Computed values

[Ba(HPO$_4$)(H$_2$O)$_8$]⁰(aq), capped square antiprismatic, singlet, ligand bound by 1 phosphoryl O, protonated at phosphoryl O; ligand, in any protonation state: phosphate | B3LYP-D4/C-PCM with no outer waters | bond length from Ba to the ligand's phosphoryl O: 2.780 Å | shortest barium–water bond length: 2.828 Å | maximum Ba–O(water) bond length: 2.957 Å